DFT results

Ag$_3$AsO$_3$ in R3c, no. 161 was studied in AM05, where its computed smallest direct gap equals 2.055 eV.

InScY$_6$N$_8$ in C2/m, no. 12 was studied in DFT (r2SCAN), where its shortest distance from Sc to its first shell of neighbours equals 2.335 Å and its longest distance from Sc to its first shell of neighbours equals 2.350 Å.

In$_2$BiLaO$_6$ in P$\bar{6}$m2, no. 187 was studied in DFT-PBEsol, where its formation energy equals -2.0 eV per atom.

L21 Co$_2$MnSi (under biaxial strain of +0.8% in the (001) plane) was studied in WC, where its density of states within about 0.2 eV of the Fermi level equals 0.308 states/eV per atom, its mean Fermi velocity equals 5.044 10⁵ m/s, its spin polarisation near the Fermi level equals 98.71 % and its largest spin moment on one atom equals 2.866 μB. Measurements on unstrained Co2MnSi (L21, Fm-3m) find an ordered moment of 3.6 μB (for Mn).